CCSD(T)//ωB97X-D3(BJ) gives the gas-phase dissociative electron attachment e⁻ + Si(CH2SiMe3)F3 → SiF3 + CH2SiMe3⁻ (remark: not checked against measurements) a thermochemical threshold at 0 K of 3.52 eV. harmonic transition-state theory on rev-vdW-DF2 gives the reaction AlH(CH3)2* → AlH(CH3)* + CH3* on Al-terminated γ-TiAl(110) precovered with 17.5 Al per nm² (periodic surface cell of 1.37 square nanometres) (remark: this method missed its lab check on clean surfaces' barriers; an adsorbed state may be short-lived; the barrier may be far too high, as the top wasn't joined to the reactant; no saddle, as the path falls straight to the products) a log10 of the rate constant of the forward reaction in s⁻¹ at 200 °C of 8.0, a log10 of the rate constant of the forward reaction in s⁻¹ at 300 °C of 8.7 and a log10 of the rate constant of the forward reaction in s⁻¹ at 400 °C of 9.2. LAK on r2SCAN geometries gives an In atom (with a share of the trapped electrons; neighbours O at 2.14, 2.18, 2.19, 2.19 and 2.38 Å; nearest metal In at 2.79 Å; 2.05 Å from the defect) at an O vacancy (charge 0; the missing O was bonded to 4 In; nearest metals In at 2.0 Å, In at 2.1 Å, In at 2.5 Å, In at 2.7 Å and Ga at 3.4 Å) in a-In–Ga–Zn–O with cation ratio In:Ga:Zn = 4:1:1 (remark: such values missed their lab check, which had only other elements; a learned potential made the glass) a ¹¹⁵In nuclear quadrupole coupling constant (C_Q) of -90 MHz and an electric field gradient asymmetry parameter of 0.55. ωB97M-V/SMD//B3LYP-D4 predicts that the aqueous cleavage of the Si-Si bond of Si(SiH3)(OH)2-SiH3 (a cluster model of silicon) by water (2 further explicit waters, in pure water, direct path with no adduct) (remark: this method missed its lab check; a lower path may exist) has an effective activation Gibbs energy at 25 °C (maximum rise above the lowest preceding minimum, reactants included) of 96.1 kJ/mol and a log10 k (Eyring, per bond, k in s⁻¹, 25 °C, pure water) of -4.0. r2SCAN+rVV10 on rev-vdW-DF2 geometries predicts that an ordered monolayer of the carboxylic acid C5H10O2 (R-COOH → RCOO* + H*, R = butyl, H* on a surface anion) on bare α-Al2O3(1-102) (2.74 molecules per nm², 2 per cell) (remark: this kind of calculation missed its lab check; such changes were mostly too negative) has a coating-induced work function change Δφ from the vacuum level shift under flat-band conditions of -1.04 eV. RPBE on rescaled r2SCAN geometries predicts that brittle cleavage on a (100) plane containing an interstitial hydrogen layer in molybdenum in Im-3m, cubic (hydrogen sheet concentration 5.03/nm², equivalent to 1 in every 2 primitive planar cells, neutral supercell, split at an interlayer distance of 1.58 Å) (remark: not checked against measurements; may be of another magnetic state) has a change in the work of rigid separation from the pure host value, per hydrogen atom of -1.47 eV, an ideal cleavage strength (rigid separation, estimated at the opening where the r2SCAN stress peaks) of 32.0 GPa and a relative change in peak traction compared with the pure crystal, estimated at the r2SCAN peak opening of -13.9 %. HSE06 gives phosphorus substituting for silicon with added hydrogen close to the interface between Si4O5N2 and Si(001) (d_int = 3.5 Å (in Si, from interface #1)) (remark: one site in one model; its depth differs with its charge) a total spin magnetisation in charge state 0 of 0.00 μB. ωB97M-V//r2SCAN+rVV10 predicts that the reaction C2H2(g) → C2H2* (addition to dangling bonds; one C atom bonds to each site) at two top atoms that face each other across a trough (bare C and bare C) on otherwise H-passivated C(110) diamond surface (1.07 nm² simulation cell) (remark: not checked against measurements) has a ΔE_ads before reaction (negative if bound) of -0.28 eV and an E_rxn (product vs. separated reactants) of -5.04 eV.